DFT results

## Be and Ge co-doped wurtzite GaN (16.7% and 16.7% of cation sites, respectively), stress-free, one quasi-random Ga32Be8Ge8N48 cell
DFT (r2SCAN) results
remark: not checked against measurements
static dielectric constant perpendicular to c at fixed strain: 10.02
ε_∥(0) for E ∥ c at fixed strain: 11.04

## wurtzite GaN doped with 8.33% Cr on the cation sites, stress-free, one quasi-random Ga44Cr4N48 cell
hybrid DFT (HSE06) results
remark: not checked against measurements
static dielectric constant perpendicular to c at fixed strain: 9.96
ε_∥(0) for E ∥ c at fixed strain: 10.93

## Mg and Sn co-doped wurtzite GaN (12.5% and 12.5% of cation sites, respectively), stress-free, one quasi-random Ga36Mg6Sn6N48 cell
r²SCAN+rVV10 results
remark: not checked against measurements
static dielectric constant perpendicular to c at fixed strain: 10.07
ε_∥(0) for E ∥ c at fixed strain: 11.36

## wurtzite ZnO doped with 8.33% Cd on the cation sites, (0001) film at -2% biaxial strain, one quasi-random Zn44Cd4O48 cell
r²SCAN+rVV10 results
remark: not checked against measurements
static dielectric constant perpendicular to c at fixed strain: 8.81
ε_∥(0) for E ∥ c at fixed strain: 9.46